DFT results

formula	symmetry	case	functional	remark	result
Ca<sub>2</sub>N	R-3m, no. 166	(11-20)-oriented surface, 5.3 Å thick film	DFT-PBEsol	-	mean nearest-neighbour distance 2.224 Å; height difference between the highest and lowest nuclei in the film 3.466 Å; shortest interatomic contact 2.171 Å
TiVO<sub>4</sub>	Pmn2<sub>1</sub>, no. 31	(100)-oriented surface, 4.4 Å thick film	DFT-PBE	-	mean nearest-neighbour distance 1.766 Å; height difference between the highest and lowest nuclei in the film 5.179 Å; shortest interatomic contact 1.603 Å
CdZnCl<sub>4</sub>	C2/m, no. 12	ultrathin sheet, 2 ML	PBE+D3(BJ)	-	mean nearest-neighbour distance 2.509 Å; thickness between the outermost atoms 8.751 Å; mean interlayer distance 5.876 Å
L10 FePd	P4/mmm, no. 123	(110)-oriented surface, 3.8 Å thick film	DFT-PBE	-	mean nearest-neighbour distance 2.539 Å; height difference between the highest and lowest nuclei in the film 1.955 Å; shortest interatomic contact 2.490 Å
dhcp Co	-	(10-10)-oriented surface, 6.5 Å thick film	DFT-PBE	-	mean nearest-neighbour distance 2.440 Å; height difference between the highest and lowest nuclei in the film 5.539 Å; shortest interatomic contact 2.434 Å
CoAl<sub>4</sub>	I4/m, no. 87	(001)-oriented surface, 7.5 Å thick film	DFT-PBEsol	-	mean nearest-neighbour distance 2.420 Å; height difference between the highest and lowest nuclei in the film 6.833 Å; shortest interatomic contact 2.355 Å
rock-salt HfN	Fm-3m	(001) surface, 6.8 Å film	DFT-PBEsol	-	mean nearest-neighbour distance 2.190 Å; height difference between the highest and lowest nuclei in the film 4.680 Å; shortest interatomic contact 2.122 Å
gudmundite (FeSbS)	-	(010)-oriented surface, 5.8 Å thick film	DFT-PBEsol	doubtful	mean nearest-neighbour distance 2.265 Å; height difference between the highest and lowest nuclei in the film 4.695 Å; shortest interatomic contact 2.121 Å
GeSiO<sub>4</sub>	I4<sub>1</sub>md, no. 109	(110)-oriented surface, 6.5 Å thick film	DFT-PBEsol	-	mean nearest-neighbour distance 1.764 Å; height difference between the highest and lowest nuclei in the film 6.186 Å; shortest interatomic contact 1.703 Å
rocksalt LiCl	-	(110)-oriented surface, 9.0 Å thick film	DFT-PBEsol	-	mean nearest-neighbour distance 2.428 Å; height difference between the highest and lowest nuclei in the film 7.196 Å
chalcopyrite LiInSe<sub>2</sub>	-	(110)-oriented surface, 8.4 Å thick film	DFT-PBEsol	-	mean nearest-neighbour distance 2.507 Å; height difference between the highest and lowest nuclei in the film 6.943 Å; shortest interatomic contact 2.450 Å
GeSb2Te4	R3m	sheet, 1 layer	rev-vdW-DF2	-	mean nearest-neighbour distance 2.981 Å; thickness between the outermost atoms 11.10 Å; lattice parameter a 4.243 Å
ReCoB	-	(100) thin film, ~8 Å thick, outermost Co replaced by Pt	DFT-PBEsol	-	mean nearest-neighbour distance 2.148 Å; thickness between the outermost atoms 7.902 Å; separation between a replacement atom and the closest atom in the rest of the thin film 2.076 Å
HfSi2	-	(001) film, about 9 Å thick, with Ti for the outermost Hf	DFT-PBEsol	-	mean nearest-neighbour distance 2.494 Å; thickness between the outermost atoms 7.528 Å; separation between a replacement atom and the closest atom in the rest of the thin film 2.531 Å
HfNi<sub>2</sub>Si<sub>2</sub>	I4/mmm, no. 139	(100)-oriented surface, 7.4 Å thick film	DFT-PBEsol	-	mean nearest-neighbour distance 2.334 Å; height difference between the highest and lowest nuclei in the film 6.013 Å; shortest interatomic contact 2.210 Å
1T-TaSe<sub>2</sub>	-	ultrathin sheet, 2 ML	PBE+D3(BJ)	-	mean nearest-neighbour distance 2.595 Å; thickness between the outermost atoms 9.527 Å; mean interlayer distance 6.171 Å